DFT results

Within PET-OMAD-S (machine-learned potential), monoclinic ordered Hf0.5Ti0.5O2 (C2/m) (-1.6% equibiaxial strain in (001)) is found to have an energy relative to the unstrained structure of 5.626 meV per atom and a mean in-plane stress (negative in compression) of -4.028 GPa. tetragonal In8Mn4Gd (I4/mmm) was studied in PBE+U, where its unit-cell edge length a equals 9.739 Å and its c lattice constant equals 5.721 Å. Mg2Zn2STe3 (Pm) (+0.8% biaxial strain in the (001) plane) was studied in PET-OMAD-S (machine-learned potential), where its V/N equals 28 Å³/atom. hexagonal Pb3Si3N8 (P-6) was studied in PET-OMAD-S (machine-learned potential), where its formation energy from the elements equals 0.0 eV/atom. Within DFT-PBEsol, orthorhombic SnGeSi2O8 (Pmmm) (uniaxially strained by +2.4% along [010], zero transverse strain) is found to have a mean NN distance of 1.853 Å, a shortest O nearest-neighbour distance of 1.809 Å and a maximum first-shell bond length around oxygen of 2.238 Å. Within DFT-PBEsol, monoclinic InSbAl2N4 (Pm) is found to have a calculated density of 5.336 g/cm3, a mean NN distance of 1.960 Å, a unit-cell edge length a of 5.554 Å, a b of 3.306 Å, a c lattice constant of 5.912 Å and a conventional unit cell angle β of 96.55 degrees. Within WC, monoclinic ordered In0.5Ga0.5 (C2/m) is found to have a DOS near E_F (about ±0.2 eV) of 0.407 states/eV per atom and a Fermi-surface average of v_F of 13.89 10⁵ m/s. alpha-LiGaO2 (R-3m) was studied in PBEsol+D3(BJ), where its calculated VBM–CBM gap equals 3.9 eV. In experiments on LiGaO2 (orthorhombic, Pna21), the band gap is 5.6 eV.